Calculated properties

Crystal, Space group, System, Functional, Remark, Result
Al vacancy on Al-terminated fluorite PtAl2(111), -, "without reconstruction, thermodynamically most stable termination", r2SCAN + transition-state theory with r2SCAN vibrations, this method missed its lab check on pure metals' adatoms, "log10[D_defect (cm²/s)] at T = 300 °C -10.6; log10 of the surface diffusion coefficient for mass transport times layer thickness, δD_s in cm³/s, at 100 °C for the stoichiometric crystal -37.6; log10 of the surface diffusion coefficient for mass transport times layer thickness, δD_s in cm³/s, at 300 °C for the stoichiometric crystal -27.6; log10 of the surface diffusion coefficient for mass transport times layer thickness, δD_s in cm³/s, at 400 °C for the stoichiometric crystal -24.8"
Ru vacancy on Ru/Si-terminated Pnma Ru2Si(010), -, "ideal, unreconstructed surface", RPBE + transition-state theory with r2SCAN vibrations, the same calculation in r2SCAN missed its lab check on pure metals' adatoms; a lower path may exist; this ideal face wouldn't be stable in equilibrium, "log10 of the defect diffusion coefficient in cm²/s at 300 °C perpendicular to [100] -18.5; log10(δD_s / cm³ s⁻¹) at 100 °C across [100], stoichiometric crystal -45.6; log10(δD_s / cm³ s⁻¹) at 300 °C across [100], stoichiometric crystal -32.7; log10(δD_s / cm³ s⁻¹) at 400 °C across [100], stoichiometric crystal -29.1"
Al₃Zr₄, #191, Zr vacancy (V_Zr), PBEsol + transition-state theory with r2SCAN vibrations, the same calculation in r2SCAN missed its lab check on diffusion in compounds; a lower path may exist, log10 of the defect diffusivity in the basal plane in cm²/s at 300 °C -25.9
AlCu, #12, "Al_Cu-V_Cu pair, lattice parameter β = 125 deg", PBEsol + transition-state theory with r2SCAN vibrations, the same calculation in r2SCAN missed its lab check on diffusion in compounds; a lower path may exist, "lg D of the migrating defect in the [100] direction (a axis), D in cm² s⁻¹, 300 °C -14.5"
Si vacancy on Ni/Si-terminated fluorite NiSi2(331), -, "without reconstruction, thermodynamically most stable termination", PBEsol + transition-state theory with r2SCAN vibrations, the same calculation in r2SCAN missed its lab check on pure metals' adatoms; this ideal face wouldn't be stable in equilibrium, "lg D_defect (D in cm²/s, 300 °C, along [-110]) -10.6"
palladium monosilicide (PdSi), #62, Pd_Si-V_Si pair, r2SCAN + transition-state theory with r2SCAN vibrations, this method missed its lab check on diffusion in compounds, "lg D of the migrating defect in the [010] direction (b axis), D in cm² s⁻¹, 300 °C -8.3"
Ru_ad on Si-terminated RuSi(210) (CsCl prototype), -, "without reconstruction, thermodynamically most stable termination", r2SCAN + transition-state theory with r2SCAN vibrations, this method missed its lab check on pure metals' adatoms; uses lower magnetic states in which it wasn't relaxed; this ideal face wouldn't be stable in equilibrium, "lg D_defect (D in cm²/s, 300 °C, along [001]) -13.7; log10 [δ_sD_s (cm³/s)] along [001], 100 °C, stoichiometric compound -41.7; log10 [δ_sD_s (cm³/s)] along [001], 300 °C, stoichiometric compound -30.4; log10 [δ_sD_s (cm³/s)] along [001], 400 °C, stoichiometric compound -27.3"
AlIr, #221, Al_Ir-V_Ir pair, RPBE + transition-state theory with r2SCAN vibrations, the same calculation in r2SCAN missed its lab check on diffusion in compounds, "log10 Dd (Dd in cm²/s, diffusivity of the defect itself, T = 300 °C) -32.9"
Ni vacancy on Al-terminated D513 Ni2Al3(0001), -, "without reconstruction, thermodynamically most stable termination", PBEsol + transition-state theory with r2SCAN vibrations, the same calculation in r2SCAN missed its lab check on pure metals' adatoms; this ideal face wouldn't be stable in equilibrium, "log10[D_defect (cm²/s)] at T = 300 °C -18.9; log10 of the surface diffusion coefficient for mass transport times layer thickness, δD_s in cm³/s, at 100 °C for the stoichiometric crystal -42.2; log10 of the surface diffusion coefficient for mass transport times layer thickness, δD_s in cm³/s, at 300 °C for the stoichiometric crystal -30.4; log10 of the surface diffusion coefficient for mass transport times layer thickness, δD_s in cm³/s, at 400 °C for the stoichiometric crystal -27.1"
Al2Ti, Cmmm, "interstitial Ti, with the a axis shorter than b", r2SCAN + transition-state theory with r2SCAN vibrations, this method missed its lab check on diffusion in compounds; a lower path may exist; may not be converged with the cell's size; uses lower magnetic states in which it wasn't relaxed, "log10 Dd ∥ c (defect diffusivity in cm²/s, T = 300 °C) -13.4"
Cu3Al, Pmmn, "interstitial Cu, with the a axis shorter than b", RPBE + transition-state theory with r2SCAN vibrations, the same calculation in r2SCAN missed its lab check on diffusion in compounds, "log10 Dd ∥ c (defect diffusivity in cm²/s, T = 300 °C) -3.0"
ditantalum silicide (Ta₂Si), #140, Ta vacancy (V_Ta), RPBE + transition-state theory with r2SCAN vibrations, the same calculation in r2SCAN missed its lab check on diffusion in compounds, log10 of the defect diffusivity in the basal plane in cm²/s at 300 °C -26.7